Calculated properties

Cs2K2HgSb2(11-20) (space group R-3m), slab thickness = 9.1 Å | DFT-PBEsol | surface energy: 0.22 J/m2
RuCo4Ni (space group Amm2), (010) surface, 3.8 Å film | hybrid DFT (HSE06) (remark: doubtful: it includes the strain energy of another functional's geometry) | surface energy: 1.78 J/m2
ZrCo6Si6(10-11) (space group P6/mmm), slab thickness = 11.0 Å | DFT (r2SCAN) (remark: doubtful: it includes the strain energy of another functional's geometry) | surface energy: 2.18 J/m2
V5Cr(100) (space group Cmmm), slab thickness = 6.2 Å | DFT-PBEsol | surface energy: 2.89 J/m2